Simulation summary

Compound, System, Theory, Remark, Result
Cd–Se oxidation by Br₂(aq) in CdSe modeled as the Cd(OH)(H₂O)₂-SeH cluster, "3 further explicit waters, etchant at 1 mol/L, multistep oxidation", ωB97M-V/SMD//B3LYP-D4, this method missed its lab check; a structure keeps a stray imaginary mode; includes the metal's uptake of water; the metal may hold too few waters, electronic energy of the first intermediate relative to the separated reactants (with the bond whole and no new group other than water on the metal) -128.6 kJ/mol
the aqueous cleavage of the Ge-O bond of GeF3-OSiH3 (a cluster model of SiGe's oxide) by acid hydrolysis with H3O⁺, "3 further explicit waters, etchant at 1 mol/L, associative path", ωB97M-V/SMD//B3LYP-D4, this method missed its lab check, ΔE_elec of the first intermediate (adduct) vs. separated reactants -67.2 kJ mol⁻¹; electronic energy of TS2 (Ge–O bond formation) relative to separated reactants -54.5 kJ mol⁻¹; electronic energy ΔE of intermediate 2 (adduct) referenced to the free reactants -87.9 kJ mol⁻¹; electronic energy of the third transition state (hydrogen transfer) with respect to the separated reactants -58.2 kJ mol⁻¹; third-intermediate (adduct) electronic energy relative to the reactants at infinite separation -82.5 kJ mol⁻¹; TS4 electronic energy for the H-transfer step referenced to the reactants at infinite separation -77.2 kJ mol⁻¹